First-principles data

We ran r2SCAN on Ta5W3 (P4/mmm) and found that its permittivity at 633 nm (ε1) is 1.7 and its permittivity at 633 nm (ε2) is 20.
When La2NiAg2 (C2/m) is calculated with r2SCAN, the permittivity at 633 nm (ε1) is -4.3 and the permittivity at 633 nm (ε2) is 16.
When La2Zn15In2 (R-3m) is calculated with r2SCAN, the permittivity at 633 nm (ε1) is -6.5 and the permittivity at 633 nm (ε2) is 43.
When Ca2Cu3Ga6 (P-62m) is calculated with r2SCAN, the permittivity at 633 nm (ε1) is -8.5 and the permittivity at 633 nm (ε2) is 20.
When CaYCu (I4mm) is calculated with r2SCAN, the permittivity at 633 nm (ε1) is -7.3 and the permittivity at 633 nm (ε2) is 12.
We ran r2SCAN on Zr3NiC (Cmcm) and found that its permittivity at 633 nm (ε1) is -4.9 and its permittivity at 633 nm (ε2) is 20.
When Nb2VRh (P42/mmc) is calculated with r2SCAN, the permittivity at 633 nm (ε1) is -6.4 and the permittivity at 633 nm (ε2) is 37.
We ran r2SCAN on Ta5W5Mo2 (C2/m) and found that its permittivity at 633 nm (ε1) is -1.9 and its permittivity at 633 nm (ε2) is 23.